Computed values

Sc3MnC3 in Cmcm
functional: r²SCAN
Sc 3d electron count per atom (filled states): 1.7
Mn 3d electron count per atom (filled states): 5.7
occupied Mn 3d band center relative to the Fermi level: -2.80 eV
C 2p electron count per atom (filled states): 3.4
occupied C 2p band center relative to the Fermi level: -2.86 eV